Simulation summary

When orthorhombic Y$_{3}$ScAs$_{3}$S (space group Amm2) is calculated with DFT-LDA (remark: doubtful: it includes the strain energy of another functional's geometry), the energy of mixing from Sc4As3S and Y4As3S in the Cmmm structure is 23.50 meV/atom.